Computed values

detachment of acac from BH₂ in BH₂OC(CH₃)(CHC(CH₃)(O))* on Rh(111), with both fragments remaining adsorbed, acac: acetylacetonate | RPBE//rev-vdW-DF2 (remark: the reactant is unbound in this method, so this means little) | activation barrier from the adsorbed reactant: 0.57 eV
gas-phase reaction SiCl(NH2)3 → Si(NH2)3 + Cl | r2SCAN-D4//PBE0-D3(BJ) | bond dissociation enthalpy at 298 K: 486.0 kJ/mol
amorphous In-Ga-Zn-O (In:Ga:Zn = 5:1:3), O atom (neighbours Ga at 1.94 Å (which has 5 O), In at 2.07 Å (5 O), In at 2.09 Å (5 O); 2.44 Å from the defect) at interstitial H (charge -1; as H on metal; nearest metals In at 1.8 Å, In at 2.3 Å, In at 2.4 Å, Zn at 2.7 Å and In at 3.4 Å) | HSE06 on r2SCAN geometries (remark: such values missed their lab check; a learned potential made the glass; usually not the lowest form at this charge; includes a lasting rearrangement of the glass) | quadrupole coupling C_Q of ¹⁷O: 4.66 MHz | field-gradient asymmetry η: 0.12
unsupported 6-cation-layer ZrO₂ (010) slab cleaved from the monoclinic P21/c phase, 2-by-1 cell, both faces clean | LDA on r2SCAN+rVV10 geometries (remark: not checked against measurements) | surface energy (mean of both faces): 1.6 J/m2 | energy relative to the bulk monoclinic (P21/c) phase: 440.7 meV per cation | magnitude of the difference between its faces' vacuum levels: 0.00 eV
ordered GeSe₀.₇₅S₀.₂₅ (No. 2), fluorine on the sulfur site, atomically ordered alloy | HSE06 (remark: this method missed its lab check) | transition level above valence band (+1/-1): 1.02 eV | transition level below conduction band (+1/-1): 0.46 eV
surface reaction Hf(NH₃)Cl₄(ads) → Hf(HCl)(NH₂)Cl₃(ads) on HfN(100) with Hf/N termination | optB88-vdW//rev-vdW-DF2 (remark: this method puts whole depositions too far uphill; the program warned about an electronic state) | reaction energy (each species adsorbed separately): 1.56 eV
wurtzite AlN alloyed with Mg and Zr at 16.7% and 16.7% of the cation sites, respectively, 0 GPa, Al₃₂Mg₈Zr₈N₄₈ quasirandom supercell, single configuration, one polar domain | HSE06 (remark: not checked against measurements) | elastic constant C11: 307 GPa | elastic constant C12: 140 GPa | elastic constant C13: 121 GPa | elastic constant C33: 228 GPa | elastic constant C44: 99 GPa
atomic H adsorbed on Si(110), with one H on each top Si atom, 0.80 adsorbates per nm² | r2SCAN+rVV10 (remark: at best metastable, as a reacted form is lower in r2SCAN+rVV10; a bond of the surface opens) | shortest bond from adsorbate H to surface Si: 1.50 Å
gaseous Rh(cod), name: (1,5-cyclooctadiene)rhodium | r2SCAN-D4//ωB97X-D3(BJ) (remark: not checked against measurements) | vertical ionization energy: 6.00 eV | adiabatic ionization energy: 5.91 eV
P substituting for Co at the Σ5 (310)[001] symmetric tilt grain boundary in fluorite CoSi2, solute coverage 1.12 atoms/nm² | PBEsol (remark: not checked against measurements; a lower structure may exist) | segregation energy from the same sort of site in bulk CoSi2 (negative if bound) (most stable site): -0.57 eV
S on the Si site at the (011) twin boundary in C54 TiSi₂, area per solute 1.13 nm², axis convention a < b < c | RPBE (remark: not checked against measurements) | Rice-Wang change in the work of separation per solute atom (negative if embrittling) (solute left where the cleavage finds it): -1.72 eV
bare Cu(111), bis(ethylcyclopentadienyl)ruthenium adsorbed on a full inhibitor layer of ethanol (bound by EtOH → C2H5O* + ½ H2; 4.7 per nm²), 1.48 nm² cell | r2SCAN+rVV10 | shortest distance from the molecule's H to an inhibitor's H: 2.25 Å | height of the precursor's Ru above the undisturbed layer's top heavy atom: 3.6 Å | net Bader charge of the adsorbed molecule: 0.01 e
Ru(0001)-(2×2)-O (0.25 ML, hcp sites) after adsorption of 23.8 F/nm², removal of one surface atom as RuF3(g), 1.01 nm^2 surface supercell | r2SCAN+rVV10 (remark: not checked against measurements; a rebuilt layer, which a real surface needn't reach; an upper bound) | removal energy (at the easiest site found, with any ligands taken from the surface): 3.94 eV
Mo on Zr's site in free-standing monolayer 1T-ZrS2 | dielectric-dependent range-separated hybrid r2SCAN (remark: such values missed their lab check) | transition level above valence band (0/-1): 1.41 eV | transition level below conduction band (0/-1): 1.45 eV | transition level relative to the vacuum level (0/-1): -6.10 eV
amorphous SiO2 with 4.1 OH per nm², carrying the product of O-H* + Ru(EtCp)(dmpd) → O-Ru(EtCp)* + Hdmpd, H2 adsorbed, 1.45 nm² cell | r2SCAN+rVV10 (remark: not checked against measurements; one patch of a glass that a learned potential made; the precursor's own reaction is doubtful; the slab has a lower form) | molecular adsorption energy (negative if bound): -0.43 eV
LiTaO₃ (No. 161), structure type LiNbO₃, tensile axis ∥ [101̄0], other σ_ij = 0 | r2SCAN | distance between the Li-O neighbours that the load stretches most (at 0% tensile strain): 2.034 Å | distance between the Li-O neighbours that the load stretches most (at 1% tensile strain): 2.050 Å | distance between the Li-O neighbours that the load stretches most (at 2.5% tensile strain): 2.075 Å | distance between the Li-O neighbours that the load stretches most (at 5% tensile strain): 2.133 Å | distance between the Li-O neighbours that the load stretches most (at 7.5% tensile strain): 2.215 Å | distance between the Li-O neighbours that the load stretches most (at 8.8% tensile strain): 2.283 Å